Computed values

interstitial Cu near the interface of SiO2 on Si3N4, 0.5 Å into the amorphous SiO2 from interface 2, bonded to 2 N + 2 O at charge +2, bonded to 1 N + 1 O + 2 Si at charge -1 / HISS (remark: one site in one model; a metastable level in HSE06; its depth differs with its charge; the same calculation in HSE06 missed its lab check) / defect level (+1/0) above EV of a-Si3N4: 4.16 eV